At the RPBE on rescaled rev-vdW-DF2 geometries level, Ru in place of one Al atom in the top plane of the Al-terminated RuAl(100) surface (remark: the same calculation in rev-vdW-DF2 missed its lab check on pure metals; magnetic, but relaxed without spin) shows a substitution energy E_sub (Ru on the Al site, elemental solid reference states) of 2.62 eV.